Task: estimate the HSE06 on r2SCAN+rVV10 geometries result for zinc blende Al0.83Sc0.17N with compensating cation and N vacancies on 2.08% and 2.08% of their respective sites (stress-free, one quasi-random Al39Sc8N47 cell) (remark: this method missed its lab check).
Answer: theoretical energy gap (counting any defect levels) 1.52 eV

Task: estimate the RPBE on PBEsol geometries result for Ir-site V impurity at the 60° dislocation (b = 1/2⟨110⟩) in Ir [No. 225] (Burgers vector 1/2⟨110⟩, line along ⟨110⟩, glide plane (111), one defect per 8.1 Å of line) (remark: the same calculation in r2SCAN missed its lab check in other metals).
Answer: defect–dislocation interaction energy, with attraction counted as positive 0.18 eV

Task: estimate the CCSD(T)//ωB97X-D3(BJ) result for the gas-phase dissociative ionization e⁻ + Ga(tBu) → Ga + tBu⁺ + 2 e⁻ (remark: not checked against measurements).
Answer: reaction threshold energy from thermochemistry at 0 K 9.03 eV

Task: estimate the scalar-relativistic r2SCAN result for the Ti + Cr system (two neutral atoms in free space) (lowest electronic state found).
Answer: splitting between the two lowest-energy electron configurations found (R = 1.2 Å) 0.47 eV, splitting between the two lowest-energy electron configurations found (R = 1.3 Å) 0.15 eV, splitting between the two lowest-energy electron configurations found (R = 1.4 Å) 0.65 eV, splitting between the two lowest-energy electron configurations found (R = 1.5 Å) 0.18 eV, splitting between the two lowest-energy electron configurations found (R = 1.6 Å) 0.05 eV and splitting between the two lowest-energy electron configurations found (R = 1.8 Å) 0.17 eV

Task: estimate the r2SCAN ΔSCF on r2SCAN+rVV10 geometries result for a C atom (in a molecule with no bond to the surface; bonded to 2 H, C and S) of intact adsorbed EtSH on am-SiO2 with a surface OH concentration of 4.1 per nm² (coverage 0.69 per nm²) (remark: its lab check passed, but had no case like this; one small patch, and a learned potential made the glass; the surface is metastable, as it has a lower form).
Answer: C 1s core-level binding energy (CLBE, from the surface's pre-adsorption vacuum level, aligned to one measured peak) 291.07 eV

Q: What does B2GP-PLYP-D3(BJ)//ωB97X-D3(BJ) give for the reaction ZrF3(OH)(g) → ZrF3(g) + OH(g) (remark: not checked against measurements)?
A: The energy required to break the bond at T = 0 K is 5.56 eV.

Q: What does ωB97X-D3(BJ) give for gaseous MnMe(CO)3⁺ (sextet, cation of: tricarbonyl(methyl)manganese) (remark: a ground state's spin is unsure)?
A: The ZPE is 1.503 eV.

Task: estimate the LAK ΔSCF on r2SCAN geometries result for an O atom (of a hydroxyl; neighbours In at 2.09 Å (which has 5 O), Zn at 2.21 Å (5 O), In at 2.24 Å (6 O); H at 1.005 Å; 1.0 Å from the defect) at interstitial H (charge +1; as a hydroxyl; nearest metals In at 2.5 Å, In at 2.7 Å, In at 2.7 Å, Zn at 2.8 Å and Zn at 2.9 Å) in indium zinc oxide (amorphous, 1 In per 1 Zn) (remark: a learned potential made the glass; includes a lasting rearrangement of the glass; without the cell's charged background, about 0.2 eV higher per unit of positive charge).
Answer: EB(O 1s) − ⟨EB(O 1s, defect-free film)⟩ 1.58 eV

Q: What does HSE06 ΔSCF on r2SCAN+rVV10 geometries give for a Hf atom (in H2HfO2; bonded to 2 O, and to 2 O of the surface) of the adsorbed product of the step O-H* + O-Hf(OH)3* → (O)2Hf(OH)2* + H2O (earlier: HfCl4 binds at O-H and loses Cl as HCl, then H2O replaces the grafted group's Cl with OH, releasing HCl (three times)) on hydroxyl-covered monoclinic HfO2(-111) with OH densities of 2.3 nm⁻² (terminal) and 2.3 nm⁻² (bridging) (coverage 0.76 per nm²) (remark: its lab check passed, but had no case like this; the product may have lower forms; less sure for a transition metal in a compound)?
A: The Hf 4f7/2 BE shift from the substrate signal is 0.32 eV.

Q: What does DFT-HSE06 give for La on In's site in zinc-blende InSb [F-43m]?
A: The minimum La–Sb interatomic distance in charge state 0 is 3.05 Å and the off-center displacement of La (charge state 0) is 2.07 Å.

Task: estimate the LAK on r2SCAN geometries result for a Ga atom (neighbours O at 1.83, 1.85 and 1.93 Å; nearest metal Ga at 3.07 Å; 1.91 Å from the defect) with the most spin in its sphere at an O vacancy (charge +1; the missing O was bonded to 3 Ga; nearest metals Ga at 1.9 Å, Ga at 2.3 Å, Ga at 2.5 Å, Ga at 2.7 Å and Ga at 2.9 Å) in a-Ga2O3 (remark: not checked against measurements; a learned potential made the glass; the structure isn't a minimum in HSE06; the isotropic part lacks core polarization; this form is never the stable one in HSE06).
Answer: isotropic hyperfine parameter for ⁶⁹Ga 2993 MHz, gallium-69 principal hyperfine value of least magnitude 2920 MHz, ⁶⁹Ga hyperfine tensor eigenvalue of second-largest magnitude 2921 MHz and principal ⁶⁹Ga hyperfine coupling constant of largest magnitude 3140 MHz

Q: What does RPBE ΔSCF on r2SCAN+rVV10 geometries give for a Zr atom (bonded to 4 Cl, and to 2 Si and 3 Ni of the surface) of intact adsorbed ZrCl4 on clean NiSi(010) (Pnma setting, b the shortest axis) (coverage 0.89 per nm²) (remark: not checked against measurements; the thin slab distorts; the surface is metastable, as it has a lower form; a bond of the surface opens; less sure for a transition metal in a compound)?
A: The EB(Zr 3d5/2) + Φ(adsorbate-free surface) − EB(Zr 3d5/2 of Zr bonded to 4 Cl in gas-phase ZrCl4) is -3.87 eV.

Task: estimate the transition-state theory on rev-vdW-DF2//r2SCAN+rVV10 result for the reaction AsH2C(CH3)3(g) → AsHC(CH3)3* + H* (dissociative adsorption) at the two atoms of one dimer (bare Si and bare Si) on clean Si(001)-2×1 (2.36 nm² cell) (remark: r2SCAN+rVV10 missed its lab check on barriers).
Answer: log10 k_ads→TS (k in s⁻¹) at 400 °C 9.5, log10 k_ads→TS (k in s⁻¹) at 600 °C 10.3, log10 k_ads→TS (k in s⁻¹) at 800 °C 10.8 and log10 k_ads→TS (k in s⁻¹) at 1000 °C 11.1

Task: estimate the optB88-vdW//rev-vdW-DF2 result for BH3* → BH2* + H* on Mo(110) precovered with 2.9 (CH3)3CN/nm² (1.75 nm² cell) (remark: not checked against measurements).
Answer: surface reaction energy ΔE, each adsorbate in its own cell -0.20 eV

Q: What does r2SCAN+rVV10 give for GaMe3 adsorbed on bare rutile TiO2(110) (coverage 0.87 per nm², intact) (remark: at best metastable, as a reacted form is lower in r2SCAN+rVV10)?
A: The q_ads (Bader, net) is 0.09 e and the change in vacuum level on adsorption is -0.28 eV.

Task: estimate the HSE06 on r2SCAN+rVV10 geometries result for wurtzite AlN with In on 25% of the cation sites, with the dopants filling whole columns along c (stress-free, Al36In12N48 cell, lowest unconstrained path found for polarization reversal in 48 formula units) (remark: not checked against measurements).
Answer: switching barrier Eb 91.7 meV per formula unit

Task: estimate the DFT-r2SCAN result for B_Ga-H_i in wurtzite GaN [No. 186] (charge +1, Cs symmetry).
Answer: length of the defect's H-N bond 1.011 Å, H···A distance (A = nearest acceptor faced by the defect H, here N) 2.381 Å, mean separation of the defect's boron atom from 3 neighbouring nitrogen atoms 1.525 Å and net integrated spin magnetization 0 μB

Q: What does r2SCAN with half a core hole give for an O atom (of a hydroxyl; neighbours Ga at 1.88 Å (which has 4 O), In at 2.18 Å (5 O); H at 0.988 Å; 0.99 Å from the defect) at interstitial H (charge +1; as a hydroxyl; nearest metals Ga at 2.3 Å, In at 2.8 Å, In at 2.9 Å, In at 3.2 Å and In at 3.3 Å) in reduced-density amorphous InGaZnO4 (ρ = 5.53 g cm⁻³) (1 eV broadening, energy scale calibrated to ZnO's measured peak) (remark: such values missed their lab check; a learned potential made the glass)?
A: The E_onset (O K-edge, σ = 0.25 Mb) is 533.51 eV, the normalized first moment of the O K-edge XAS spectrum over 528–548 eV is 540.25 eV, the position of the 1st of 3 absorption peaks at the O K edge is 535.9 eV, the O K-edge absorption peak energy (2nd of 3 peaks) is 539.3 eV and the energy of the 3rd of 3 peaks in the O K-edge XAS spectrum is 541.2 eV.

Task: estimate the DFT-r2SCAN result for a Ga atom (bonded to 4 O at 1.81 to 1.86 Å) in amorphous In-Ga-Zn oxide (In:Ga:Zn = 1:4:1) (defect-free, quenched sample 1) (remark: such values missed their lab check; a learned potential made the glass).
Answer: gallium-71 quadrupolar coupling C_Q 18.4 MHz and ηQ 0.27

Q: What does ωB97M-V//ωB97X-D3(BJ) give for the gas-phase electron-impact dissociative ionization TaH2Cl3 + e⁻ → Cl⁺ + TaH2Cl2 + 2e⁻ (remark: not checked against measurements)?
A: The reaction threshold energy from thermochemistry at 0 K is 17.06 eV.

Q: What does optB88-vdW//rev-vdW-DF2 give for a (111)-oriented surface of RuSi [No. 221] (outer planes as cut: Ru/Si/Ru/Si at depths of 0.0/0.8/1.7/2.5 Å) (remark: not checked against measurements)?
A: The work function Φ is 4.74 eV.

Q: What does ωB97M-V/SMD//B3LYP-D4 give for the second transition state in the aqueous oxidation of the Si-Si bond of Si(SiH3)2(OH)-SiH3 (a cluster model of silicon) by H2O2 with NH3 (3 further explicit waters, etchant at 1 mol/L, its parts already together, multistep oxidation; at this point: Si-O forms, Si-Si breaks, O-O breaks and H transfer)?
A: The WBI of the Si–Si bond to the leaving group is 0.69, the IAO net charge q(Si) of the central atom is 0.76 e and the IAO charge q(Si) of the leaving atom is 0.26 e.

Task: estimate the PBEsol on HSE06 geometries result for a Cr_Si center in β-Si3N4 (charge -1, spin 3/2, about Cs symmetry, nucleus: Si with 4 N at 1.70 to 1.75 Å, 3.13 Å from the atom with the most spin, mean of 2 alike).
Answer: net unpaired spin inside the atomic Voronoi polyhedron 0.011 electrons

Task: estimate the r2SCAN+rVV10 result for niobium occupying one tungsten site in a single layer of 2H-WSe2 in vacuum with both in-plane lattice constants reduced by 2% (remark: depends on the cell's size; a carrier spreads over the cell; not checked against measurements).
Answer: ΔHf of the neutral defect from bcc Nb and bcc W -0.82 eV

Task: estimate the DFT-r2SCAN result for NbOI2-structured monolayer NbOBr2 (at +2% biaxial strain, in a form with no polar shift, on the polar form's lattice) (remark: not checked against measurements).
Answer: energy difference ΔE (this structure minus the polar one) 182.80 meV per 8-atom cell

Task: estimate the r2SCAN with spin–orbit coupling result for α-NaHg (r2SCAN structure, axes c < a < b).
Answer: ρ₀λ product along a (constant mean free path approximation) 16.5 ×10⁻¹⁶ Ω m², ρλ along the b axis at constant λ 38.1 ×10⁻¹⁶ Ω m², resistivity–mean free path product for transport along c, constant-λ approximation 17.3 ×10⁻¹⁶ Ω m² and resistivity-mean free path product ρλ in the constant-λ approximation (from the orientationally averaged conductivity) 20.7 ×10⁻¹⁶ Ω m²

Task: estimate the transition-state theory on CCSD(T)//PBE0-D3(BJ) result for the gas-phase reaction GaH3 + H2O → GaH2(OH) + H2 (remark: not checked against measurements; the barrier from the reactants' complex may be much higher).
Answer: base-10 logarithm of the per-molecule reaction rate in s⁻¹ at 200 °C and p(co-reactant) = 100 Pa -2.0, base-10 logarithm of the per-molecule reaction rate in s⁻¹ at 300 °C and p(co-reactant) = 100 Pa -1.0 and base-10 logarithm of the per-molecule reaction rate in s⁻¹ at 400 °C and p(co-reactant) = 100 Pa -0.3

Q: What does rev-vdW-DF2 give for an ordered monolayer of the thiol C18H38S (R-SH → RS* + ½ H2, R = octadecyl) on adsorbate-free TiN(100) (3.74 molecules per nm², 1 per cell) (remark: this kind of calculation missed its lab check; such changes were mostly too negative)?
A: The Φ_coated − Φ_uncoated is 1.33 eV.

Task: estimate the DFT-r2SCAN result for diffusion of the Sc vacancy along the coincidence interface of Al3Sc(111) with N-terminated TiN(111) (matched at 1:4 surface cells, rotated by 0°, TiN strained by -3.4% and -3.4%) (remark: this method missed its lab check; an idealized interface).
Answer: defect segregation energy with respect to bulk Al3Sc (negative = bound) -0.48 eV

Task: estimate the r2SCAN-D4//ωB97M-V result for the gas-phase reaction B(iBu)3 → BH(iBu)2 + Me2C=CH2 (remark: the same calculation in ωB97M-V missed its lab check; the saddle lies below the separated products).
Answer: ΔH‡ (298 K), one step 106.7 kJ mol⁻¹

Q: What does PBEsol (partly with r2SCAN force constants) + T-matrix and Boltzmann transport give for an As_i center in cubic BP (charge -1, no free-carrier scattering, 1e20 defects/cm³, 300 K, relaxation-time approximation) (remark: the same calculation in r2SCAN missed its lab check on dopants that give free carriers; from a small supercell, whose images affect the defect strongly)?
A: The 50% accumulation frequency of the lattice thermal conductivity is 2.6 THz and the phonon mean free path at 50% cumulative thermal conductivity is 640 nm.

Task: estimate the ωB97M-V//ωB97X-D3(BJ) result for gaseous Mn(allyl) (name: (allyl)manganese) (remark: not checked against measurements).
Answer: vertical IE 6.81 eV, adiabatic ionisation energy 6.63 eV, vertical electron affinity 0.76 eV, adiabatic EA 0.84 eV and vertical electron detachment energy of the anion 1.29 eV